According to r²SCAN, Ni2PtSi4 (R-3m, #166) has a net magnetic moment μ of 0.0 Bohr magnetons per atom. At the r²SCAN level, AgMoO2(AsO4) (P212121, #19) shows a net magnetic moment μ of 0.0 Bohr magnetons per atom. According to HSE06, CsBiO2 (C2/c, #15) has a net magnetic moment μ of 0.0 Bohr magnetons per atom. At the HSE06+D3 level, LiAgV2O4F4 (P2/c, #13) shows a net magnetic moment μ of 0.0 Bohr magnetons per atom. At the r²SCAN+U+rVV10 level, MgMo2O4 (Fd-3m, #227) shows a net magnetic moment μ of 0.0 Bohr magnetons per atom. At the r²SCAN+D4 level, AuGeSe (Pbcn, #60) shows a net magnetic moment μ of 0.0 Bohr magnetons per atom. At the r²SCAN level, Ba8Sr2Au3IrO16 (Pmm2, #25) (remark: the magnetic order is undecided) shows a net magnetic moment μ of 0.1 Bohr magnetons per atom. At the r²SCAN+rVV10 level, Ag8Hg7WSb8Se16 (P1, #1) shows a net magnetic moment μ of 0.0 Bohr magnetons per atom. According to r²SCAN, GaAl2Sb3 (Cc, #9) has a net magnetic moment μ of 0.0 Bohr magnetons per atom. According to r²SCAN+U, VSbO5 (P212121, #19) has a net magnetic moment μ of 0.0 Bohr magnetons per atom. According to r²SCAN+rVV10, Bi24RuAs7S48 (P1) (remark: the magnetic order is undecided) has a net magnetic moment μ of 0.0 Bohr magnetons per atom. According to HSE06, MgCdZn2O4 (I-42m) has a net magnetic moment μ of 0.0 Bohr magnetons per atom. At the r²SCAN level, Cu8FeGa7O16 (P1, #1) (remark: the magnetic order is undecided) shows a net magnetic moment μ of 0.2 Bohr magnetons per atom. According to r²SCAN+rVV10, Rb3Bi2I6Cl3 (P-3m1) has a net magnetic moment μ of 0.0 Bohr magnetons per atom. At the r²SCAN level, SrOs2B2 (I4/mmm) shows a net magnetic moment μ of 0.0 Bohr magnetons per atom. At the r²SCAN+rVV10 level, Y2TlTe (Cmcm, #63) shows a net magnetic moment μ of 0.0 Bohr magnetons per atom. At the r²SCAN+rVV10 level, GeAs4Te8 (F-43m, #216) shows a net magnetic moment μ of 0.0 Bohr magnetons per atom. According to r²SCAN, WRu3Si2 (P-3m1, #164) has a net magnetic moment μ of 0.0 Bohr magnetons per atom. According to r²SCAN, Bi7MoSi8O28 (P1, #1) (remark: the magnetic order is undecided) has a net magnetic moment μ of 0.1 Bohr magnetons per atom. At the r²SCAN level, Ti2TlC (P63/mmc) shows a net magnetic moment μ of 0.0 Bohr magnetons per atom. According to r²SCAN+rVV10, Ni2SbSe2 (P63/mmc, #194) has a net magnetic moment μ of 0.0 Bohr magnetons per atom. According to r²SCAN, Sr2HoTaO6 (Fm-3m, #225) (remark: 4f moments left out) has a net magnetic moment μ of 0.0 Bohr magnetons per atom. At the r²SCAN level, Sc17B36Sb (R-3m, #166) shows a net magnetic moment μ of 0.0 Bohr magnetons per atom. At the PBEsol level, Pd13Al2 (C2/m, #12) shows a net magnetic moment μ of 0.0 Bohr magnetons per atom. At the r²SCAN level, SrTe2 (I4/mcm) shows a net magnetic moment μ of 0.0 Bohr magnetons per atom. According to r²SCAN, CeB2C2 (P4/mbm, #127) (remark: the magnetic order is undecided) has a net magnetic moment μ of 0.0 Bohr magnetons per atom. According to r²SCAN+rVV10, LiSbBr4 (P2/m, #10) has a net magnetic moment μ of 0.0 Bohr magnetons per atom. At the HSEsol level, HgCd3Te4 (I-42m) shows a net magnetic moment μ of 0.0 Bohr magnetons per atom. According to r²SCAN, Fe2As (P4/nmm, #129) has a net magnetic moment μ of 0.0 Bohr magnetons per atom. According to r²SCAN+rVV10, PtGaSn (P4/nmm) has a net magnetic moment μ of 0.0 Bohr magnetons per atom. At the r²SCAN+rVV10 level, Rb2Cu2ZrTe4 (C222) shows a net magnetic moment μ of 0.0 Bohr magnetons per atom. According to r²SCANh, Ca32Ti7RuN32 (P1, #1) has a net magnetic moment μ of 0.0 Bohr magnetons per atom.